Simulation summary

Q: What does r²SCAN give for a (010) film of BaZnP (about 12 Å thick (on the ordered crystal's own axes), with Cd for the outermost Zn)?
A: The electron affinity is 2.7 eV.

Task: estimate the r2SCAN+SOC result for Pt2 Rh1 Zn4 (space group I4/mmm, No. 139).
Answer: N(E) within ~0.4 eV of E_F 0.283 states/eV per atom

Task: estimate the SG4 result for aluminum niobate (space group P2/c, No. 13).
Answer: calculated largest energy gap near the Fermi level 3.243 eV and calculated energy separation between the highest filled and lowest empty states 3.243 eV

Q: What does DD-RSH-CAM give for Ag4 Cu4 S7 Se1 Ti2 (space group Cm, No. 8) (widely separated impurity pair)?
A: The calculated largest energy gap near the Fermi level is 2.914 eV and the calculated energy separation between the highest filled and lowest empty states is 2.914 eV.

Q: What does r²SCAN give for the (1 0 0) surface of hafnium germanate (space group P-42_1m, No. 113) (11.6-Å-thick slab)?
A: The calculated direct band gap is 3.698 eV.

Task: estimate the r²SCAN result for the (110) surface of Ag2ClBr (space group I-42d) (4.2 Å film).
Answer: surface energy per unit area 0.1 J m-2

Task: estimate the HSE result for Ag_Bi in Bi4 Sc5 Sn1 (space group I4/m, No. 87) (1 in every 12 substituted).
Answer: substitution energy E_sub 1.8 eV

Task: estimate the GGA-PBEsol result for Se_Ge (6-fold site) in titanite-type CaGe2O5 (space group C2/c, No. 15) (1 in every 8 substituted).
Answer: substitution energy E_sub 4.1 eV

Q: What does SG4 give for Cd_Ag in Ag1 Cu2 (space group P-3m1, No. 164) (1 in every 9 substituted)?
A: The N(E) within ~0.4 eV of E_F is 0.309 states/eV per atom.

Task: estimate the r2SCAN+D3(BJ) result for V_P⁰ (next to 4 Sc, 4 Ti and 1 Zr) in P2 Sc1 Ti2 Zr1 (space group I4mm, No. 107) (calculated in a cell of 30 atoms).
Answer: N(E) within ~0.4 eV of E_F 0.707 states/eV per atom

Q: What does r²SCAN give for the (0 1 0) surface of K2 Pb1 Se1 Te1 (space group P2_1/m, No. 11) (9.0-Å-thick slab)?
A: The surface energy per unit area is 0.2 J m-2.

Q: What does MS1 give for a neutral Cd vacancy (site 4 of 6) in Cd6SeTe5 (space group P3m1) (36-atom cell) (remark: doubtful: the moment doesn't fit the electron count, so bands are partly filled on this k-mesh)?
A: The net μ_spin per cell is 1.31 μ_B and the maximum atom-resolved spin moment is 0.166 μ_B.